First-principles data

| crystal | space group | case | theory | result |
|---|---|---|---|---|
| Li₆Cu₄P₅ | I4̄ | wavelength: 633, thickness: 10 | GGA-PBEsol | redness a* 10; yellowness b* 77; chroma C* 78; share of sunlight that a flat surface absorbs 34 %; transmittance of daylight through a film 10 nm thick 84 %; width of the hyperbolic range of photon energy 0.00 eV |
| BaTaO3 | Pm-3m | wavelength: 496, thickness: 200 | r²SCAN | redness a* 4; yellowness b* 49; chroma C* 49; share of sunlight that a flat surface absorbs 39 %; transmittance of daylight through a film 200 nm thick 4 %; width of the hyperbolic range of photon energy 0.00 eV |